At the r2SCAN+D3(BJ)+SOC level, Zn$_{3}$TeN$_{4}$ in I$\bar{4}$2m shows a reciprocal of the direction-averaged inverse hole effective mass of 0.330 mₑ. According to SG4, InGa3P2Sb2 in C2 has a reciprocal of the direction-averaged inverse hole effective mass of 0.099 mₑ. At the EV93 level, Mg$_{6}$S$_{2}$Te$_{3}$Se in P1 (remark: doubtful) shows a reciprocal of the direction-averaged inverse hole effective mass of 0.861 mₑ. At the r2SCAN level, In$_{2}$MgSeS$_{2}$Te in P1 (remark: doubtful) shows a reciprocal of the direction-averaged inverse hole effective mass of 0.423 mₑ. According to vdW-DF-C09, In$_{2}$ScN$_{3}$ in Imm2 has a reciprocal of the direction-averaged inverse hole effective mass of 1.076 mₑ. At the r2SCAN level, Zn$_{3}$HgMg$_{2}$S$_{6}$ in P3m1 shows a reciprocal of the direction-averaged inverse hole effective mass of 0.589 mₑ. At the PBEsol level, PbSn$_{3}$Ba$_{2}$O$_{6}$ in P1 (remark: doubtful) shows a reciprocal of the direction-averaged inverse hole effective mass of 0.787 mₑ. According to LAK, Li2TaNbSe6 in R3 has a reciprocal of the direction-averaged inverse hole effective mass of 1.514 mₑ. At the HSE06 level, LaCaCsCl$_{6}$ in P312 (remark: doubtful) shows a reciprocal of the direction-averaged inverse hole effective mass of 1.911 mₑ. According to PBEsol, Bi$_{2}$BeCs$_{4}$ in R$\bar{3}$m has a reciprocal of the direction-averaged inverse hole effective mass of 1.114 mₑ, a G$_{Hill}$ of 4.45 GPa, a Young's modulus E in the Hill approximation of 11.73 GPa, an elastic modulus C$_{11}$ of 17.28 GPa and an elastic modulus C$_{12}$ of 8.24 GPa. According to PBEsol, zinc silicate (Zn$_{2}$SiO$_{4}$) in I$\bar{4}$2m has a reciprocal of the direction-averaged inverse hole effective mass of 1.750 mₑ, a G$_{Hill}$ of 35.58 GPa, a Young's modulus E in the Hill approximation of 96.15 GPa, an elastic modulus C$_{11}$ of 138.5 GPa and an elastic modulus C$_{12}$ of 87.47 GPa. According to r2SCAN, ordered Sr$_{0.75}$Ca$_{0.25}$Cl$_{2}$ in Pm$\bar{3}$m has a reciprocal of the direction-averaged inverse hole effective mass of 1.054 mₑ, a highest phonon frequency at q = 0 for the cell used in the calculation of 218.4 1/cm and an energy of mixing ΔE$_{mix}$ (reference states: SrCl$_{2}$ and CaCl$_{2}$, both in space group Fm$\bar{3}$m) of 5.274 meV atom⁻¹.